Relaxed structures from a DFT study of an adlayer of ZrCp on Al-terminated D023-ZrAl3(110)

They can include metastable forms and reference structures, such as a clean host or a free molecule. Learned potentials proposed many of the starting structures, and made any amorphous part.

A slab (Al110C45H45Zr39), relaxed in rev-vdW-DF2 with the first 80 atoms held:
239
Lattice="16.5987 0 0 -7.5872 14.7631 0 0 0 27.5" pbc="T T F"
Al 8.299 0 6
Al 15.389 0.738 6
Al 5.881 1.476 6
Al 12.971 2.215 6
Al 3.462 2.953 6
Al 10.552 3.691 6
Al 1.044 4.429 6
Al 8.134 5.167 6
Al -1.375 5.905 6
Al 5.715 6.643 6
Al -3.794 7.382 6
Al 3.296 8.12 6
Al 10.386 8.858 6
Al 0.878 9.596 6
Al 7.968 10.334 6
Al -1.541 11.072 6
Al 5.549 11.81 6
Al -3.959 12.549 6
Al 3.131 13.287 6
Al -6.378 14.025 6
Al 3.546 0.37 7.417
Zr 10.692 1.2 7.417
Zr 1.07 1.753 7.417
Al 8.216 2.583 7.417
Al -1.292 3.323 7.417
Zr 5.854 4.153 7.417
Zr 12.831 4.705 7.417
Al 3.379 5.535 7.417
Al 10.47 6.275 7.417
Zr 1.017 7.105 7.417
Zr 7.994 7.658 7.417
Al -1.458 8.488 7.417
Al 5.633 9.228 7.417
Zr -3.82 10.058 7.417
Zr 3.157 10.611 7.417
Al 10.303 11.441 7.417
Al 0.796 12.181 7.417
Zr 7.942 13.011 7.417
Zr -1.68 13.563 7.417
Al 5.466 14.393 7.417
Al 8.299 0 8.834
Al 15.389 0.738 8.834
Al 5.881 1.476 8.834
Al 12.971 2.215 8.834
Al 3.462 2.953 8.834
Al 10.552 3.691 8.834
Al 1.044 4.429 8.834
Al 8.134 5.167 8.834
Al -1.375 5.905 8.834
Al 5.715 6.643 8.834
Al -3.794 7.382 8.834
Al 3.296 8.12 8.834
Al 10.386 8.858 8.834
Al 0.878 9.596 8.834
Al 7.968 10.334 8.834
Al -1.541 11.072 8.834
Al 5.549 11.81 8.834
Al -3.959 12.549 8.834
Al 3.131 13.287 8.834
Al -6.378 14.025 8.834
Zr 3.488 0.276 10.25
Al 10.634 1.106 10.25
Al 1.127 1.846 10.25
Zr 8.273 2.676 10.25
Zr -1.349 3.229 10.25
Al 5.797 4.059 10.25
Al 12.889 4.799 10.25
Zr 3.436 5.629 10.25
Zr 10.413 6.182 10.25
Al 0.96 7.012 10.25
Al 8.051 7.752 10.25
Zr -1.401 8.582 10.25
Zr 5.576 9.134 10.25
Al -3.877 9.964 10.25
Al 3.214 10.704 10.25
Zr 10.36 11.534 10.25
Zr 0.738 12.087 10.25
Al 7.885 12.917 10.25
Al -1.623 13.657 10.25
Zr 5.523 14.487 10.25
Al 5.887 1.462 11.65
Al 1.043 4.423 11.572
Al 10.383 8.869 11.579
Al 5.549 11.805 11.594
Al 3.135 13.273 11.594
Al 0.712 14.749 11.578
Al 15.401 0.743 11.673
Al 12.988 2.203 11.701
Al 3.461 2.937 11.659
Al 10.526 3.702 11.707
Al 8.13 5.161 11.683
Al -1.352 5.908 11.653
Al 5.695 6.66 11.731
Al -3.805 7.404 11.662
Al 3.299 8.109 11.719
Al 0.867 9.589 11.726
Al 7.956 10.334 11.655
Al -1.538 11.064 11.715
Al -3.953 12.535 11.709
Al -6.344 14.017 11.736
Zr 12.848 4.748 12.947
Zr 10.687 1.195 13.014
Zr 5.845 4.126 13.034
Al 3.55 0.339 13.087
Zr 1.087 1.717 13.105
Al 3.391 5.558 13.053
Zr 1.008 7.12 13.126
Zr 7.973 7.641 13.06
Al -1.452 8.497 13.102
Zr -3.799 10.06 13.138
Zr 3.167 10.58 13.067
Al 10.334 11.491 13.101
Al 0.771 12.106 13.077
Zr 7.947 13.028 13.054
Zr -1.693 13.531 13.125
Al 8.244 2.603 13.411
Al -1.309 3.321 13.399
Al 10.467 6.264 13.404
Al 5.605 9.129 13.381
Al 5.487 14.478 13.359
Al 1.077 4.421 14.214
Al 10.351 8.9 14.228
Al 0.731 14.711 14.228
Al 5.554 11.823 14.265
Al 3.178 13.238 14.258
Al 5.888 1.353 14.421
Al 7.935 10.374 14.422
Al 15.366 0.771 14.479
Al 12.949 2.272 14.489
Al 3.512 2.882 14.462
Al 10.584 3.702 14.508
Al 8.12 5.168 14.489
Al -1.337 5.958 14.455
Al -3.775 7.45 14.483
Al 3.322 8.058 14.648
Al 5.659 6.54 14.698
Al -1.477 11.116 14.683
Al -4.002 12.493 14.655
Al 1.046 9.63 14.82
Al -6.492 14.002 14.821
Zr 3.605 0.278 15.93
Zr 12.982 4.915 15.925
Zr 3.229 5.349 15.869
Zr 1.072 12.387 15.878
Zr -1.398 8.545 15.966
Zr 10.142 11.239 15.951
Zr 5.907 3.74 16.054
Zr 7.394 13.008 16.073
Zr 3.816 10.774 16.21
H 6.374 8.933 16.499
H 10.499 0.193 16.618
H 15.386 1.522 16.627
H 12.861 0.498 16.736
H 8.7 5.452 16.714
H 8.848 2.737 16.831
H 9.66 8.093 16.791
H 0.213 5.571 16.91
H -4.441 9.032 17.045
C 15.089 0.559 17.055
C 7.947 4.778 17.134
C 13.739 0.109 17.248
H 1.297 3.119 17.187
H 4.117 7.71 17.235
C 5.632 9.332 17.192
C 2.314 14.221 17.154
H 7.942 0.478 17.298
C 8.09 3.361 17.306
C 9.943 9.036 17.259
C 1.18 5.347 17.356
C 11.267 9.516 17.437
C 1.749 4.058 17.505
C 0.958 14.363 17.512
H 11.986 2.287 17.594
C 4.416 8.699 17.556
H -3.083 12.495 17.553
H 3.822 12.669 17.606
C 2.759 12.947 17.609
H -1.435 14.597 17.625
H -0.571 11.132 17.746
C 12.312 3.303 17.795
H 10.386 4.437 17.776
C -3.371 13.513 17.796
C 11.466 4.441 17.881
C 6.839 5.212 17.928
C 2.099 6.294 17.887
H 1.952 7.365 17.921
H 1.045 9.004 17.92
C 9.051 9.948 17.882
C -0.877 10.109 17.918
C 5.715 10.559 17.907
H 6.57 11.229 17.94
C 8.352 14.529 17.892
C -2.488 14.619 17.86
C -0.033 8.975 18.022
H 7.987 9.795 17.997
H -7.179 14.669 18.006
H 14.519 3.085 18.118
C 13.637 3.722 18.089
C 3.018 4.206 18.125
H 6.512 6.241 18.052
C -2.207 9.687 18.101
H -3.072 10.331 18.069
C -4.679 13.984 18.122
C 4.347 1.001 18.228
C 7.089 2.936 18.203
C 12.265 5.566 18.223
C -5.406 10.725 18.172
C 0.558 13.195 18.231
H -5.578 13.38 18.171
C 6.181 13.834 18.199
C -0.854 7.845 18.295
C -2.206 8.292 18.339
C 1.682 12.333 18.323
C 2.992 0.613 18.379
H 4.761 1.983 18.405
C 13.613 5.111 18.357
C 3.233 5.59 18.371
H 11.885 6.569 18.404
C 9.826 10.996 18.448
H 3.648 3.393 18.45
H -0.493 6.842 18.491
C 3.728 9.543 18.469
H -4.581 11.339 18.518
H 6.946 1.922 18.567
C 6.315 4.071 18.578
H -2.127 5.701 18.649
H -3.079 7.697 18.567
H 5.32 13.315 18.603
C 7.531 13.613 18.587
H 2.17 1.267 18.665
C 4.542 10.68 18.694
H -0.409 13.031 18.7
H 4.092 6.029 18.872
H 1.717 11.389 18.859
H 2.796 9.318 18.982
H 9.464 11.812 19.062
H 5.494 4.073 19.29
H 7.852 12.892 19.333
H 4.313 11.487 19.387

A slab (Al110C45H45Zr39), relaxed in rev-vdW-DF2 with the first 80 atoms held:
239
Lattice="16.5987 0 0 -7.5872 14.7631 0 0 0 27.5" pbc="T T F"
Al 8.299 0 6
Al 15.389 0.738 6
Al 5.881 1.476 6
Al 12.971 2.215 6
Al 3.462 2.953 6
Al 10.552 3.691 6
Al 1.044 4.429 6
Al 8.134 5.167 6
Al -1.375 5.905 6
Al 5.715 6.643 6
Al -3.794 7.382 6
Al 3.296 8.12 6
Al 10.386 8.858 6
Al 0.878 9.596 6
Al 7.968 10.334 6
Al -1.541 11.072 6
Al 5.549 11.81 6
Al -3.959 12.549 6
Al 3.131 13.287 6
Al -6.378 14.025 6
Al 3.546 0.37 7.417
Zr 10.692 1.2 7.417
Zr 1.07 1.753 7.417
Al 8.216 2.583 7.417
Al -1.292 3.323 7.417
Zr 5.854 4.153 7.417
Zr 12.831 4.705 7.417
Al 3.379 5.535 7.417
Al 10.47 6.275 7.417
Zr 1.017 7.105 7.417
Zr 7.994 7.658 7.417
Al -1.458 8.488 7.417
Al 5.633 9.228 7.417
Zr -3.82 10.058 7.417
Zr 3.157 10.611 7.417
Al 10.303 11.441 7.417
Al 0.796 12.181 7.417
Zr 7.942 13.011 7.417
Zr -1.68 13.563 7.417
Al 5.466 14.393 7.417
Al 8.299 0 8.834
Al 15.389 0.738 8.834
Al 5.881 1.476 8.834
Al 12.971 2.215 8.834
Al 3.462 2.953 8.834
Al 10.552 3.691 8.834
Al 1.044 4.429 8.834
Al 8.134 5.167 8.834
Al -1.375 5.905 8.834
Al 5.715 6.643 8.834
Al -3.794 7.382 8.834
Al 3.296 8.12 8.834
Al 10.386 8.858 8.834
Al 0.878 9.596 8.834
Al 7.968 10.334 8.834
Al -1.541 11.072 8.834
Al 5.549 11.81 8.834
Al -3.959 12.549 8.834
Al 3.131 13.287 8.834
Al -6.378 14.025 8.834
Zr 3.488 0.276 10.25
Al 10.634 1.106 10.25
Al 1.127 1.846 10.25
Zr 8.273 2.676 10.25
Zr -1.349 3.229 10.25
Al 5.797 4.059 10.25
Al 12.889 4.799 10.25
Zr 3.436 5.629 10.25
Zr 10.413 6.182 10.25
Al 0.96 7.012 10.25
Al 8.051 7.752 10.25
Zr -1.401 8.582 10.25
Zr 5.576 9.134 10.25
Al -3.877 9.964 10.25
Al 3.214 10.704 10.25
Zr 10.36 11.534 10.25
Zr 0.738 12.087 10.25
Al 7.885 12.917 10.25
Al -1.623 13.657 10.25
Zr 5.523 14.487 10.25
Al 1.03 4.423 11.569
Al -1.367 5.904 11.636
Al -3.801 7.398 11.643
Al 10.383 8.869 11.579
Al 7.966 10.333 11.603
Al 5.559 11.793 11.64
Al 0.714 14.759 11.573
Al 15.405 0.726 11.675
Al 5.878 1.46 11.661
Al 13.007 2.189 11.736
Al 3.454 2.934 11.671
Al 10.542 3.678 11.667
Al 8.127 5.156 11.696
Al 5.684 6.66 11.733
Al 3.294 8.117 11.709
Al 0.867 9.595 11.727
Al -1.54 11.071 11.703
Al -3.954 12.549 11.713
Al 3.136 13.283 11.673
Al -6.37 14.026 11.704
Zr 5.819 4.121 13.038
Zr 12.823 4.707 13.004
Al 3.38 5.556 13.045
Zr 7.961 7.64 13.048
Al 3.528 0.325 13.116
Zr 10.717 1.204 13.075
Zr 1.067 1.726 13.087
Zr 1.006 7.123 13.109
Al -1.445 8.515 13.098
Zr -3.811 10.072 13.119
Zr 3.166 10.595 13.077
Al 10.351 11.501 13.055
Al 0.77 12.103 13.097
Zr 7.966 12.997 13.097
Zr -1.691 13.526 13.134
Al 5.476 14.379 13.077
Al -1.312 3.309 13.338
Al 8.22 2.597 13.448
Al 10.444 6.277 13.384
Al 5.612 9.174 13.38
Al 1.06 4.42 14.213
Al 10.358 8.904 14.231
Al 0.75 14.702 14.211
Al 7.982 10.324 14.284
Al 5.847 1.355 14.444
Al 10.556 3.743 14.448
Al -1.368 5.958 14.394
Al -3.801 7.513 14.43
Al 5.662 11.9 14.392
Al 15.399 0.78 14.504
Al 3.439 2.885 14.512
Al 8.097 5.17 14.48
Al 3.213 13.302 14.483
Al 3.341 8.078 14.607
Al -1.485 11.062 14.643
Al 12.954 2.279 14.682
Al 5.658 6.549 14.72
Al -6.419 14.017 14.664
Al 1.024 9.61 14.847
Al -3.948 12.443 14.757
Zr 12.906 5.149 15.926
Zr 3.195 5.422 15.855
Zr 10.16 11.263 15.851
Zr 0.903 12.373 15.935
Zr 5.704 14.476 15.941
Zr 3.5 0.27 15.98
Zr -1.449 8.475 15.97
Zr 5.828 3.728 16.081
Zr 3.669 10.886 16.104
H 9.973 3.931 16.65
H 0.216 6.202 16.659
H 6.369 9.324 16.651
H 9.347 0.619 16.785
H 11.222 8.512 16.95
H 6.721 0.022 16.98
H 16.178 0.701 17.043
H 8.454 5.378 17.007
H 8.537 8.643 16.993
C 10.848 4.403 17.087
H 10.282 6.579 17.137
H 8.574 2.632 17.168
H 0.818 3.664 17.217
C 1.109 5.872 17.185
H 4.221 7.899 17.261
C 5.542 9.67 17.27
C 1.33 14.506 17.267
C 15.193 0.424 17.415
C 7.707 4.705 17.418
C 10.971 5.787 17.418
C 10.635 9.332 17.355
C 9.217 9.401 17.375
C -0.051 14.199 17.398
H 14.18 2.403 17.548
C 1.43 4.526 17.478
H 12.037 2.623 17.649
C 7.799 3.285 17.56
H 2.163 7.773 17.599
C 4.377 8.923 17.574
H -2.473 10.919 17.619
C 14.144 1.334 17.727
C 11.915 3.695 17.7
C 2.139 6.696 17.696
H 6.152 11.725 17.838
H 7.811 12.995 17.772
H 1.615 1.927 17.943
C -2.043 9.953 17.873
C 5.43 10.928 17.906
C 2.074 13.482 17.912
C 7.206 13.892 17.854
H -6.504 14.064 17.86
C 2.345 1.131 18.042
H -3.819 8.612 18.011
H 0.155 10.391 18.017
C 11.145 10.511 17.976
C 8.853 10.618 17.997
H 3.154 13.476 18.018
C -5.522 14.506 17.979
C 6.533 5.143 18.09
C -2.748 8.732 18.052
C -0.662 9.685 18.081
C -0.163 12.985 18.122
C 2.664 4.517 18.182
C 12.108 5.918 18.244
H 6.216 6.177 18.199
H -4.415 10.715 18.202
H 7.837 10.927 18.204
H -4.174 12.725 18.211
C -4.296 13.8 18.168
C 13.096 0.6 18.343
C 3.734 1.284 18.279
C 6.694 2.857 18.326
C 3.103 5.862 18.324
H 4.272 2.214 18.38
C 12.706 4.639 18.405
C -1.8 7.714 18.358
C -0.522 8.317 18.385
C 3.527 9.729 18.382
C 10.032 11.309 18.37
H -1.09 12.488 18.401
C 1.153 12.543 18.449
C 5.91 14.009 18.43
C -3.271 14.758 18.357
H 6.499 1.832 18.627
H 3.119 3.646 18.626
C 5.911 4.001 18.649
H -2 6.675 18.594
H 0.4 7.809 18.634
C 4.184 10.969 18.585
H -2.229 14.541 18.568
H 12.155 0.989 18.725
H 12.442 6.834 18.714
H 2.574 9.438 18.819
H 3.99 6.196 18.858
H 10.076 12.235 18.936
H 5.346 13.229 18.925
H 13.596 4.419 18.994
H 1.407 11.684 19.064
H 3.803 11.787 19.19
H 5.03 4.013 19.284

A slab (Al110C45H45Zr39), relaxed in rev-vdW-DF2 with the first 80 atoms held:
239
Lattice="16.5987 0 0 -7.5872 14.7631 0 0 0 27.5" pbc="T T F"
Al 8.299 0 6
Al 15.389 0.738 6
Al 5.881 1.476 6
Al 12.971 2.215 6
Al 3.462 2.953 6
Al 10.552 3.691 6
Al 1.044 4.429 6
Al 8.134 5.167 6
Al -1.375 5.905 6
Al 5.715 6.643 6
Al -3.794 7.382 6
Al 3.296 8.12 6
Al 10.386 8.858 6
Al 0.878 9.596 6
Al 7.968 10.334 6
Al -1.541 11.072 6
Al 5.549 11.81 6
Al -3.959 12.549 6
Al 3.131 13.287 6
Al -6.378 14.025 6
Al 3.546 0.37 7.417
Zr 10.692 1.2 7.417
Zr 1.07 1.753 7.417
Al 8.216 2.583 7.417
Al -1.292 3.323 7.417
Zr 5.854 4.153 7.417
Zr 12.831 4.705 7.417
Al 3.379 5.535 7.417
Al 10.47 6.275 7.417
Zr 1.017 7.105 7.417
Zr 7.994 7.658 7.417
Al -1.458 8.488 7.417
Al 5.633 9.228 7.417
Zr -3.82 10.058 7.417
Zr 3.157 10.611 7.417
Al 10.303 11.441 7.417
Al 0.796 12.181 7.417
Zr 7.942 13.011 7.417
Zr -1.68 13.563 7.417
Al 5.466 14.393 7.417
Al 8.299 0 8.834
Al 15.389 0.738 8.834
Al 5.881 1.476 8.834
Al 12.971 2.215 8.834
Al 3.462 2.953 8.834
Al 10.552 3.691 8.834
Al 1.044 4.429 8.834
Al 8.134 5.167 8.834
Al -1.375 5.905 8.834
Al 5.715 6.643 8.834
Al -3.794 7.382 8.834
Al 3.296 8.12 8.834
Al 10.386 8.858 8.834
Al 0.878 9.596 8.834
Al 7.968 10.334 8.834
Al -1.541 11.072 8.834
Al 5.549 11.81 8.834
Al -3.959 12.549 8.834
Al 3.131 13.287 8.834
Al -6.378 14.025 8.834
Zr 3.488 0.276 10.25
Al 10.634 1.106 10.25
Al 1.127 1.846 10.25
Zr 8.273 2.676 10.25
Zr -1.349 3.229 10.25
Al 5.797 4.059 10.25
Al 12.889 4.799 10.25
Zr 3.436 5.629 10.25
Zr 10.413 6.182 10.25
Al 0.96 7.012 10.25
Al 8.051 7.752 10.25
Zr -1.401 8.582 10.25
Zr 5.576 9.134 10.25
Al -3.877 9.964 10.25
Al 3.214 10.704 10.25
Zr 10.36 11.534 10.25
Zr 0.738 12.087 10.25
Al 7.885 12.917 10.25
Al -1.623 13.657 10.25
Zr 5.523 14.487 10.25
Al 5.888 1.472 11.643
Al 1.046 4.423 11.572
Al -1.358 5.9 11.642
Al 10.383 8.857 11.584
Al 3.129 13.277 11.57
Al 0.708 14.753 11.585
Al 15.397 0.725 11.69
Al 12.99 2.191 11.691
Al 3.465 2.945 11.681
Al 10.526 3.702 11.698
Al 8.125 5.175 11.678
Al 5.694 6.669 11.736
Al 12.794 7.394 11.658
Al 3.285 8.123 11.706
Al 0.872 9.591 11.712
Al 7.962 10.333 11.681
Al -1.547 11.063 11.7
Al 5.547 11.809 11.657
Al -3.948 12.537 11.699
Al -6.357 14.015 11.733
Zr 10.688 1.2 12.999
Zr 12.851 4.722 12.951
Al 0.764 12.111 13.033
Al 3.552 0.339 13.086
Zr 1.084 1.705 13.117
Zr 5.85 4.163 13.061
Al 3.408 5.597 13.094
Zr 1.005 7.119 13.133
Zr 7.957 7.645 13.103
Al -1.456 8.497 13.08
Al 5.61 9.215 13.122
Zr -3.805 10.05 13.12
Zr 3.147 10.598 13.117
Al 10.352 11.499 13.084
Zr 7.943 12.992 13.079
Zr -1.673 13.537 13.114
Al 5.468 14.423 13.342
Al 8.245 2.613 13.363
Al -1.302 3.289 13.431
Al 10.464 6.259 13.409
Al 1.104 4.411 14.212
Al 10.352 8.911 14.24
Al 3.094 13.285 14.213
Al 8.303 0.008 14.25
Al 5.885 1.379 14.4
Al -1.337 5.935 14.424
Al 5.467 11.783 14.438
Al 15.34 0.695 14.497
Al 12.954 2.222 14.477
Al 3.498 2.903 14.496
Al 10.6 3.687 14.487
Al 8.14 5.134 14.49
Al -3.784 7.437 14.475
Al 7.923 10.313 14.478
Al 3.259 8.081 14.642
Al -1.522 11.086 14.643
Al -3.943 12.488 14.634
Al 0.95 9.641 14.734
Al 5.728 6.576 14.811
Al -6.482 14.017 14.817
Zr 0.876 12.438 15.809
Zr 3.641 0.253 15.929
Zr 13.013 4.876 15.91
Zr 3.203 5.387 15.939
Zr -1.41 8.487 15.919
Zr 10.301 11.32 15.905
Zr 5.444 9.293 16.005
Zr 5.918 3.713 16.072
Zr 7.558 12.722 16.178
H 5.095 14.698 16.548
H 8.964 5.075 16.639
H 10.474 0.091 16.741
H 15.039 1.275 16.697
H 8.746 2.37 16.699
H 0.04 5.116 16.73
H 8.998 8.582 16.85
C 14.822 0.294 17.128
H 1.491 2.87 17.075
C 8.131 4.503 17.061
C 8.094 3.077 17.212
C 1.013 5.043 17.217
H 3.652 12.328 17.2
C 2.289 14.077 17.213
C 5.951 14.426 17.163
C 9.496 9.424 17.328
H 12.573 1.987 17.359
C 1.76 3.859 17.44
H 11.613 8.754 17.406
H 7.959 0.37 17.543
C 2.7 12.754 17.501
C 12.68 3.035 17.617
C 10.872 9.513 17.646
H -3.341 10.199 17.61
C 0.947 14.22 17.632
H 10.555 3.734 17.665
H 2.997 8.307 17.733
H -0.851 11.086 17.731
H -3.152 12.528 17.702
C 11.61 3.96 17.78
C 1.714 6.123 17.817
H 5.208 6.767 17.83
H 1.381 7.152 17.821
C 8.864 10.629 17.77
H 7.786 10.783 17.78
H -1.463 14.606 17.771
C 7.132 5.062 17.91
C 4.004 8.646 17.937
C -2.485 9.597 17.878
C -1.152 10.06 17.893
C -3.426 13.563 17.884
C -2.529 14.658 17.94
H 14.886 3.253 18.002
C 13.887 3.688 17.995
C 5.175 7.835 18.008
C 8.088 14.376 18.048
H 6.983 6.121 18.073
C -0.301 8.954 18.139
C 1.621 12.075 18.134
C 6.007 13.388 18.12
H -5.649 13.493 18.122
C -4.737 14.07 18.122
C 4.307 1.068 18.222
C 7.089 2.779 18.158
C 2.918 4.204 18.186
H -3.354 7.575 18.232
C -2.479 8.207 18.152
H 0.779 9.002 18.242
C 4.385 9.973 18.238
C 0.525 12.991 18.215
C 2.942 0.703 18.329
C 12.159 5.186 18.256
C -1.121 7.801 18.302
C 6.271 8.668 18.346
C -5.502 10.758 18.296
H 3.718 10.815 18.343
H -7.489 14.659 18.287
H 4.72 2.054 18.371
C 13.563 5.003 18.397
C 2.881 5.601 18.434
C 9.856 11.427 18.401
H 5.185 12.747 18.417
H 6.833 1.792 18.53
H 11.59 6.075 18.523
H -0.756 6.806 18.536
H 7.3 8.354 18.499
C 5.775 9.987 18.5
H 1.629 11.062 18.526
H 2.116 1.372 18.554
H 3.639 3.513 18.6
C 6.484 3.999 18.575
H -4.573 11.119 18.724
H -0.421 12.819 18.723
C 7.318 13.355 18.658
H -2.332 5.727 18.786
H 6.322 10.841 18.877
H 9.682 12.351 18.938
H 3.59 6.16 19.036
H 5.693 4.102 19.316
H 7.657 12.677 19.438

A slab (Al110C45H45Zr39), relaxed in rev-vdW-DF2 with the first 80 atoms held:
239
Lattice="16.5987 0 0 -7.5872 14.7631 0 0 0 27.5" pbc="T T F"
Al 8.299 0 6
Al 15.389 0.738 6
Al 5.881 1.476 6
Al 12.971 2.215 6
Al 3.462 2.953 6
Al 10.552 3.691 6
Al 1.044 4.429 6
Al 8.134 5.167 6
Al -1.375 5.905 6
Al 5.715 6.643 6
Al -3.794 7.382 6
Al 3.296 8.12 6
Al 10.386 8.858 6
Al 0.878 9.596 6
Al 7.968 10.334 6
Al -1.541 11.072 6
Al 5.549 11.81 6
Al -3.959 12.549 6
Al 3.131 13.287 6
Al -6.378 14.025 6
Al 3.546 0.37 7.417
Zr 10.692 1.2 7.417
Zr 1.07 1.753 7.417
Al 8.216 2.583 7.417
Al -1.292 3.323 7.417
Zr 5.854 4.153 7.417
Zr 12.831 4.705 7.417
Al 3.379 5.535 7.417
Al 10.47 6.275 7.417
Zr 1.017 7.105 7.417
Zr 7.994 7.658 7.417
Al -1.458 8.488 7.417
Al 5.633 9.228 7.417
Zr -3.82 10.058 7.417
Zr 3.157 10.611 7.417
Al 10.303 11.441 7.417
Al 0.796 12.181 7.417
Zr 7.942 13.011 7.417
Zr -1.68 13.563 7.417
Al 5.466 14.393 7.417
Al 8.299 0 8.834
Al 15.389 0.738 8.834
Al 5.881 1.476 8.834
Al 12.971 2.215 8.834
Al 3.462 2.953 8.834
Al 10.552 3.691 8.834
Al 1.044 4.429 8.834
Al 8.134 5.167 8.834
Al -1.375 5.905 8.834
Al 5.715 6.643 8.834
Al -3.794 7.382 8.834
Al 3.296 8.12 8.834
Al 10.386 8.858 8.834
Al 0.878 9.596 8.834
Al 7.968 10.334 8.834
Al -1.541 11.072 8.834
Al 5.549 11.81 8.834
Al -3.959 12.549 8.834
Al 3.131 13.287 8.834
Al -6.378 14.025 8.834
Zr 3.488 0.276 10.25
Al 10.634 1.106 10.25
Al 1.127 1.846 10.25
Zr 8.273 2.676 10.25
Zr -1.349 3.229 10.25
Al 5.797 4.059 10.25
Al 12.889 4.799 10.25
Zr 3.436 5.629 10.25
Zr 10.413 6.182 10.25
Al 0.96 7.012 10.25
Al 8.051 7.752 10.25
Zr -1.401 8.582 10.25
Zr 5.576 9.134 10.25
Al -3.877 9.964 10.25
Al 3.214 10.704 10.25
Zr 10.36 11.534 10.25
Zr 0.738 12.087 10.25
Al 7.885 12.917 10.25
Al -1.623 13.657 10.25
Zr 5.523 14.487 10.25
Al 5.888 1.474 11.643
Al 1.046 4.424 11.573
Al -1.357 5.902 11.641
Al 10.383 8.858 11.586
Al 3.13 13.277 11.57
Al 0.709 14.754 11.583
Al 15.398 0.726 11.69
Al 12.991 2.193 11.691
Al 3.466 2.946 11.681
Al 10.527 3.703 11.697
Al 8.126 5.177 11.677
Al 5.696 6.67 11.735
Al 12.795 7.396 11.66
Al 3.286 8.125 11.706
Al 0.873 9.592 11.712
Al 7.964 10.334 11.683
Al -1.546 11.064 11.7
Al 5.548 11.81 11.656
Al -3.948 12.538 11.7
Al -6.356 14.017 11.732
Zr 12.853 4.726 12.95
Zr 10.69 1.201 12.998
Al 0.766 12.113 13.033
Al 3.553 0.341 13.087
Zr 1.085 1.708 13.117
Zr 5.852 4.166 13.061
Al 3.411 5.599 13.094
Zr 1.008 7.121 13.132
Zr 7.959 7.647 13.103
Al -1.454 8.499 13.082
Al 5.612 9.217 13.122
Zr -3.803 10.051 13.121
Zr 3.15 10.6 13.116
Al 10.355 11.502 13.085
Zr 7.946 12.995 13.079
Zr -1.671 13.54 13.114
Al 5.471 14.426 13.342
Al 8.248 2.617 13.364
Al -1.301 3.294 13.433
Al 10.467 6.262 13.408
Al 8.304 0.011 14.245
Al 1.109 4.414 14.213
Al 10.354 8.914 14.243
Al 3.099 13.287 14.211
Al 5.887 1.383 14.399
Al -1.334 5.941 14.423
Al 5.469 11.786 14.437
Al 15.343 0.698 14.497
Al 12.956 2.224 14.477
Al 3.501 2.906 14.498
Al 10.606 3.688 14.485
Al 8.143 5.138 14.488
Al -3.779 7.44 14.48
Al 7.925 10.317 14.483
Al 3.262 8.083 14.64
Al -1.515 11.091 14.641
Al -3.939 12.49 14.639
Al 0.956 9.646 14.734
Al 5.732 6.581 14.811
Al -6.477 14.021 14.815
Zr 0.888 12.449 15.81
Zr 3.645 0.259 15.928
Zr 13.022 4.875 15.91
Zr 3.211 5.393 15.939
Zr -1.399 8.497 15.922
Zr 10.304 11.328 15.907
Zr 5.445 9.298 16.004
Zr 5.927 3.722 16.07
Zr 7.559 12.735 16.173
H 8.985 5.085 16.612
H 5.108 14.729 16.553
H 10.479 0.121 16.717
H 15.06 1.294 16.686
H 8.754 2.384 16.719
H 0.045 5.089 16.706
H 9.02 8.587 16.871
C 8.144 4.525 17.036
C 14.842 0.312 17.115
H 1.524 2.872 17.105
C 8.103 3.103 17.217
C 1.017 5.038 17.198
H 3.662 12.37 17.218
C 2.293 14.113 17.197
C 5.967 14.453 17.163
C 9.515 9.433 17.342
H 12.553 2.008 17.391
H 11.637 8.779 17.406
H 7.959 0.407 17.501
C 1.776 3.87 17.455
C 2.705 12.795 17.507
C 12.674 3.057 17.641
C 10.893 9.532 17.65
H -3.323 10.226 17.599
C 0.948 14.258 17.606
H 10.559 3.785 17.688
H 2.996 8.317 17.736
H -0.833 11.113 17.716
H -3.094 12.566 17.721
C 11.617 3.998 17.797
C 1.696 6.141 17.784
H 1.354 7.166 17.754
C 8.879 10.636 17.784
H 7.801 10.786 17.8
H -1.442 14.676 17.755
C 7.15 5.105 17.877
H 5.214 6.788 17.859
C 4.002 8.662 17.938
C -2.468 9.625 17.873
C -1.134 10.088 17.884
C -3.384 13.598 17.895
C -2.507 14.71 17.932
H 14.884 3.251 18.009
C 13.891 3.699 18.003
H 7.006 6.169 18.013
C 5.176 7.858 18.021
C 8.111 14.392 18.033
C -0.283 8.984 18.139
C 1.623 12.122 18.143
C 6.023 13.42 18.124
C -4.702 14.084 18.139
C 4.31 1.109 18.207
C 7.1 2.827 18.172
C 2.919 4.245 18.21
H -3.335 7.605 18.246
C -2.462 8.238 18.159
H 0.797 9.032 18.243
C 4.375 9.995 18.223
C 0.525 13.037 18.203
H -5.603 13.491 18.155
C 2.954 0.72 18.331
H 4.706 2.106 18.339
C 12.185 5.223 18.253
C -1.104 7.834 18.312
C -5.484 10.781 18.293
H 3.703 10.834 18.31
H -7.463 14.668 18.261
C 13.588 5.024 18.389
C 2.861 5.646 18.427
C 6.267 8.7 18.353
C 9.87 11.443 18.404
H 5.197 12.788 18.43
H 11.628 6.122 18.513
H 7.297 8.393 18.515
C 5.764 10.019 18.489
H 2.117 1.376 18.559
H 6.841 1.848 18.564
H 3.644 3.573 18.649
C 6.501 4.058 18.566
H -0.738 6.842 18.557
H 1.632 11.116 18.552
H -4.554 11.15 18.711
H -0.424 12.87 18.708
C 7.338 13.379 18.652
H -2.295 5.744 18.762
H 6.307 10.882 18.853
H 9.694 12.369 18.935
H 3.555 6.225 19.027
H 5.712 4.18 19.305
H 7.677 12.701 19.432
